At the DFT (PBE) level, MgCd3Zn4O8 (space group P3m1) (+1.5% biaxial strain in the (0001) plane) (remark: doubtful: the gap is so narrow that the bands may be crossed or inverted) shows a calculated minimum direct energy gap of 0.064 eV.